Calculated properties

Crystal	Symmetry	System	Theory	Remark	E_f [eV]
HfNbN2	Pmma, #51	neutral niobium monovacancy (V_Nb), supercell size: 32 atoms, reference: pure elements	r2SCAN+SOC	doubtful: it includes the strain energy of another functional's geometry	1.7